## polar orthorhombic (space group No. 29) HfO2 with Sn on 3.12% of cation sites and uncompensated V_O on 3.12% of the O sublattice, stress-free, single Hf31SnO62 special quasirandom structure, collective polarization reversal through the nonpolar tetragonal intermediate
r²SCAN+rVV10 results
remark: not checked against measurements
ferroelectric switching barrier: 52.9 meV per formula unit
ΔE between final and initial polarization states, E_final − E_initial, with dopants kept on their original sites: 0.1 meV per formula unit
Psp (half the switching charge along c): 50.2 μC/cm2

## amorphous SiO2 film surface with an areal OH density of 4.1/nm², reaction O-[C6H15Si]* + MoCl5 → O-MoCl4* + [C6H15Si]Cl at a full inhibitor layer of butyl(dimethylamino)dimethylsilane (bound by SiMe2(nBu)(NMe2) + H* → SiC6H15* + C2H7N; 2.1 per nm²), A = 1.45 nm², P = 10 Pa
transition-state theory on optB88-vdW//r²SCAN+rVV10 results
remark: not checked against measurements; an unconfirmed saddle; one patch of a glass that a learned potential made; the separated products may be too high; the slab has a lower form; with estimated vibrations
log10 of the net rate per site in s⁻¹ at 250 °C, for this reaction in the absence of competing ones: -15.5
log10 of the net rate per site in s⁻¹ at 400 °C, for this reaction in the absence of competing ones: -12.2
log10 of the net rate per site in s⁻¹ at 550 °C, for this reaction in the absence of competing ones: -10.0

## amorphous In-Ga-Zn-O (In:Ga:Zn = 1:1:4), Zn atom (bonded to 3 O; to 4 O without the defect; 2.36 Å from the defect) at an O vacancy holding one H (charge -1; as H on metal; the missing O was bonded to 1 Ga and 3 Zn; nearest metals Ga at 1.7 Å, Zn at 2.0 Å, Zn at 2.5 Å, Zn at 2.6 Å and Zn at 3.3 Å)
DFT (r2SCAN) results
remark: not checked against measurements; a learned potential made the glass; it may ionize in a larger cell; metals trap two of the electrons, and in HSE06 such forms are almost never as stable as charge +1; includes a lasting rearrangement of the glass; without the cell's charged background, about 0.2 eV higher per unit of positive charge; with the core hole its sign may differ
initial-state Zn 1s core-level shift (CLS) from the mean Zn binding energy in the defect-free film: 0.87 eV
initial-state chemical shift of the Zn 1s XPS binding energy from the same atom's defect-free value: 0.93 eV

## ScRu2 in P63/mmc
RPBE results
remark: not checked against measurements
squared Drude plasma frequency (ħω_p)² along a: 11.9 eV²
square of the intraband plasma energy along the c axis: 22.0 eV²

## θ-CuAl2 (112)[1-10] STGB containing Cl substituted for Cu, with 1.21 solute atoms per square nanometre
LAK + Landauer transport results
remark: the same calculation in r2SCAN missed its lab check on pure metals' clean boundaries; may include another fault beside the boundary; a lower structure may exist; may not be converged
additional specific resistance due to the solute: 0.212 fΩ m²
ASR (area-specific resistance): 0.824 fΩ m²
mean electron reflection probability: 44.5 %
areal Landauer conductance: 0.5404 ×10¹⁵ S/m²

## clean strained-Si (001) surface (2×1, −3.0% in-plane strain), reaction Ga (second layer) + Si (top layer) → Ga (top layer) + Si (second layer) (direct exchange between the top two layers; the two bonded atoms swap places directly, with no adatom or vacancy to help), A = 2.22 nm² per surface cell
HSE06-D3(BJ)//r²SCAN+rVV10 results
remark: not checked against measurements; its electronic state is in doubt
reaction energy: -0.53 eV
reaction energy to the product, at the best site found: -0.72 eV

## wurtzite AlN with Ca on 8.33% of the cation sites and Si on 8.33% of the cation sites, stress-free, one quasi-random Al40Ca4Si4N48 cell
r²SCAN+rVV10 results
ECN(Al): 3.9
mean bond distance of Al to its bonded neighbours: 1.892 Å
ECN(Ca): 4.0
mean bond distance of Ca to its bonded neighbours: 2.220 Å
ECN(Si): 3.9
mean bond distance of Si to its bonded neighbours: 1.786 Å

## non-polar Pbcn phase of HfO2 with 6.25% of the cations replaced by Al and 1.56% of the O sites vacant for charge compensation, epitaxial constraint: polar phase (111), biaxial strain +1%, orientation of lowest energy for this phase, 1 SQS, Hf30Al2O63
r²SCAN+rVV10 results
ECN(Al): 5.4
mean bond distance of Al to its bonded neighbours: 1.903 Å
ECN(Hf): 5.8
mean bond distance of Hf to its bonded neighbours: 2.087 Å
ECN(O): 2.9
mean bond distance of O to its bonded neighbours: 2.073 Å

## vacancy of O at the 180° domain wall on (11-20) in R3c LiNbO3, Y-type wall, q = +2, defect at (0.875, 0.25, 0.625) in the rhombohedral cell of the paraelectric parent, 82 Å² of wall per defect
LDA on r²SCAN+rVV10 geometries results
remark: not checked against measurements
clean-wall barrier for an equal wall area: 0.141 eV

## the aqueous cleavage of the Ga-As bond of Ga(OH)2(H2O)-AsH2 (a cluster model of GaAs) by OH⁻, 1 further explicit water, etchant at 1 mol/L, hydrolysis
r²SCAN-D4/SMD//B3LYP-D4 results
remark: this method missed its lab check; the metal has fewer neighbors than in many solids, so may react far more easily than its film; the metal may hold too few waters; with so few waters the separated reactants lie too high, so the etchant seems too reactive; ωB97M-V's barriers on metals are below measured ones
Gibbs free energy barrier at 25 °C (largest rise from the reactants or any preceding minimum): 90.6 kJ/mol
per-bond log10 TST rate (rate in s⁻¹) for 1 M etchant at T = 25 °C: -3.1

## titanium disilicide (TiSi2) in Cmcm, No. 63, Cl_i
DFT (r2SCAN) results
remark: not checked against measurements; a host atom left its site as it relaxed
formation energy relative to the most stable Cl site in the extreme Ti-rich limit, where a native defect has zero formation energy: 4.21 eV
formation energy relative to the most stable Cl site in the extreme Si-rich limit, where a native defect has zero formation energy: 2.99 eV
formation energy relative to the most stable Cl site, at the midpoint of the chemical potential range: 3.60 eV

## O vacancy with two H inside, in amorphous InGaZnO (cation ratio In:Ga:Zn = 5:1:3)
DD-PBE0 results
remark: a learned potential made the glass; not checked against measurements
transition energy E(+2/0), standard deviation over sites: 0.26 eV
SD of the (+2/0) CTL over sites, with any downhill hop taken in both charge states: 0.18 eV

## Ga3Pd5 in Pbam, No. 55, r2SCAN-optimized geometry with lattice parameters c < a < b
DFT (r2SCAN) results
a-axis ρ₀λ figure of merit in the constant-mean-free-path approximation: 19.2 ×10⁻¹⁶ Ω m²
ρ₀λ product along b (constant mean free path approximation): 20.0 ×10⁻¹⁶ Ω m²
c-axis ρ₀λ figure of merit in the constant-mean-free-path approximation: 14.6 ×10⁻¹⁶ Ω m²
constant-mean-free-path ρλ (harmonic mean over the three principal axes): 17.6 ×10⁻¹⁶ Ω m²

## the gas-phase dissociative ionization e⁻ + IrMeCl2 → IrCl2 + CH3⁺ + 2 e⁻
B2GP-PLYP-D3(BJ)//ωB97X-D3(BJ) results
remark: not checked against measurements
thermodynamic threshold (T = 0 K): 12.16 eV

## bixbyite indium oxide, Y_In, defect charge +1, S = 1/2, In position (6 × O, d_avg = 2.19 Å), ~C2 point symmetry
PBEsol on HSE06 geometries results
spin population summed over all In atoms: -0.02 electrons
spin population summed over all O atoms: 1.02 electrons
spin population summed over all Y atoms: 0.00 electrons

## first intermediate in the aqueous cleavage of the Si-N bond of Si(NH2)2(OH)-NH2 (a cluster model of silicon nitride) by F⁻, 3 further explicit waters, etchant at 1 mol/L, associative path; at this point: adduct
ωB97M-V/SMD//B3LYP-D4 results
bond order (Wiberg) of the Si–N linkage to the departing fragment: 0.69
IAO-derived charge of the silicon center: 1.78 e
IAO charge on the leaving N: -1.00 e
WBI of the newly formed Si–F bond: 0.39

## gas-phase dissociation SnH3(tBu)⁺ → SnH2(tBu)⁺ + H
ωB97M-V//ωB97X-D3(BJ) results
remark: not checked against measurements
dissociation energy at 0 K: 1.83 eV

## bare Ru(0001), I atom (bonded to 3 Ru of the surface) of reacted EtI (split into C2H5 (on Ru) and I (on Ru)), coverage 0.99 per nm²
r²SCAN on r²SCAN+rVV10 geometries results
remark: other products may be lower
ground-state q_Bader(I): -0.20 e
Q_Bader of I (final state, incl. core-hole charge): 0.05 e
adsorbate's uptake of Bader electrons in response to core ionisation (overstates the charge transfer): 0.77

## polar Pca2₁ phase of HfO2 with 12.5 cat.% Al and F on 6.25% of anion sites, stress-free, Hf28Al4O60F4 SQS supercell, one configuration
r²SCAN+rVV10 results
remark: a more distorted form of the stress-free polar phase is lower
density: 9.708 g/cm3
effective polar phonon frequency ω_eff: 296 cm⁻¹

## substrate-free Hf0.5Zr0.5O2 film 8 cation layers thick, cut parallel to the (011) plane of the monoclinic P21/c crystal, clean surfaces, Hf and Zr occupying alternate lattice planes
HSE06 on r²SCAN+rVV10 geometries results
remark: not checked against measurements
γ_surf (mean of both faces): 1.5 J/m²
energy measured from that of the bulk P21/c monoclinic structure: 453.0 meV per cation
absolute vacuum-level difference between the two surfaces: 0.02 eV

## am-InGaZnO4 with a surface OH concentration of 6.9 per nm², Zr atom (in Cl2HOZr; bonded to O and 2 Cl, and to 2 O of the surface) of the adsorbed product of the step O-ZrCl3* + H2O → O-ZrCl2(OH)* + HCl (earlier: ZrCl4 binds at O-H and loses Cl as HCl), adsorption density 0.86 nm⁻²
HSE06 ΔSCF on r²SCAN+rVV10 geometries results
remark: its lab check passed, but had no case like this; one small patch, and a learned potential made the glass; the surface is metastable, as it has a lower form; its calibration, in a metal, may not carry over; the product may have lower forms; less sure for a transition metal in a compound
binding energy Eb of the zirconium 3d5/2 level with respect to the vacuum level of the surface without adsorbates (calibrated to one measured line): 186.37 eV

## gaseous Ru(MeCp), name: (methylcyclopentadienyl)ruthenium
ωB97X-D3(BJ) results
energy of zero-point vibrations: 3.015 eV

## the aqueous cleavage of the Si-Si bond of SiH(SiH3)(OH)-SiH3 (a cluster model of silicon) by water, 3 further explicit waters, in pure water, associative path
PBE0-D3(BJ)/SMD//B3LYP-D4 results
remark: this method missed its lab check; in ωB97M-V/SMD it lies below a neighboring minimum, so is no barrier from that side
free energy of TS1 with respect to the isolated reactants at 25 °C (Si–O formation with 2 H transfers): 79.6 kJ/mol

## SiHCl3/TiN(100), clean surface, associative (non-dissociative) adsorption at 0.86 nm⁻²
r²SCAN+rVV10 results
remark: at best metastable, as a reacted form is lower in r2SCAN+rVV10
deformation energy of the substrate: 0.64 eV
adsorbate deformation energy: 3.48 eV
adsorbate-slab interaction energy, excluding deformation energies: -6.09 eV
nonlocal dispersion contribution to the adsorption energy: -0.54 eV
ΔZPE_ads: 0.02 eV
largest harmonic wavenumber of the adsorbed species: 1858 cm⁻¹

## a vacancy of W beside an adatom of H in free-standing monolayer 2H-WS2
hybrid DFT (HSE06) results
remark: not checked against measurements
binding energy of the complex (neutral pair from neutral constituents, isolated defects minus complex): 2.50 eV

## the reaction Mo(PhEt)2* → Mo(PhEt)* + PhEt* on Mo(110) precovered with 9.1 H per nm², 1.75 nm² cell, PhEt: ethylbenzene
optB88-vdW//rev-vdW-DF2 results
remark: the same calculation in rev-vdW-DF2 missed its lab check on clean surfaces' barriers; the path may rise further; only an estimate, as no saddle converged
activation barrier relative to the adsorbed reactant: 1.25 eV

## TiO2 (rutile), (101) film strained 25% of the way to the lattice of MoO2, space group P21/c, the ideal rutile cell's axes
DFT-LDA results
remark: not checked against measurements; undoped rutile TiO2 comes out much too soft
polarization estimated from nominal ionic charges: 0.0 μC/cm2

## amorphous In-Ga-Zn oxide (In:Ga:Zn = 4:2:3), Ga atom (bonded to 4 O; 2.82 Å from the defect) at an O vacancy holding two H (charge +2; as one H on metal and a hydroxyl; the missing O was bonded to 2 In and 2 Ga; nearest metals Ga at 1.8 Å, Ga at 2.2 Å, In at 2.4 Å, In at 2.5 Å and Zn at 3.5 Å)
DFT (r2SCAN) results
remark: such values missed their lab check; a learned potential made the glass; the sign means little, as η is near 1
⁷¹Ga NMR quadrupolar coupling parameter C_Q: 8.4 MHz
asymmetry ηQ of the quadrupole coupling tensor: 0.90

## neutral Na atom interacting with a neutral Mn atom in vacuum, state: lowest found, energy reference: free atoms
scalar-relativistic PBE0 results
remark: not checked against measurements
pair potential V(r) at r = 0.15 Å: 9537.3 eV
pair potential V(r) at r = 0.2 Å: 5428.4 eV
pair potential V(r) at r = 0.25 Å: 3404.1 eV
pair potential V(r) at r = 0.3 Å: 2304.6 eV
pair potential V(r) at r = 0.35 Å: 1596.0 eV
pair potential V(r) at r = 0.4 Å: 1100.7 eV

## gas-phase reaction cyclo[C(CHCH2)CHCHCHCHCH] → cyclo[C(CCH2)CHCHCHCHCH] + H
PBE0-D3(BJ) results
enthalpy change for the reaction at 298 K: 410.5 kJ/mol
entropy change on reaction at a temperature of 298 K and a pressure of 1 bar: 118 J/(mol K)

## 4H-silicon carbide, Ge_Si, 4H phase, 1×10²⁰ cm⁻³ neutral defects on Si h sites
HSE06 (partly with r²SCAN force constants) + T-matrix and Boltzmann transport results
remark: the same calculation in r2SCAN missed its lab check
lattice thermal conductivity perpendicular to the c axis at room temperature: 247 W/mK
lattice thermal conductivity along the c axis at room temperature: 216 W/mK

## AlN(10-10) surface with each top-layer Al capped by one NH2 and each top-layer N by one H, band of the symmetric N-H stretch of weakly hydrogen-bonded NH2 bonded to Al and Hf (one mode per cell) at the reacting site after the step N-H* + Hf(NMe2)4 → N-Hf(NMe2)3* + HNMe2, in-plane cell area of 0.9 nm²
DFT (PBEsol) results
remark: not checked against measurements; the product may have lower forms
infrared intensity per cell for polarization perpendicular to the surface: 0.2 km/mol